Simulation summary

formula & space group & functional & theoretical energy gap [eV] \\
\hline
ZnIn2PbAs4 & I-42m & PBEsol0 & 0.40 \\